We ran M06-SX on MgCd2WO6 (space group R3) (on the lattice of MgZn2WO6) and found that its theoretical smallest direct gap is 5.082 eV.